Calculated properties

formula, symmetry, system, theory, remark, result
Sn3As4, "P63/m, hexagonal", -, PBE, -, mean atomic volume 33.7 Å³/atom
MgZnSe2, R3m, +0.75% biaxial strain in the (0001) plane, PET-MAD-S 1.6 (machine-learned potential), without LO-TO splitting, highest Γ-point phonon frequency 299 cm⁻¹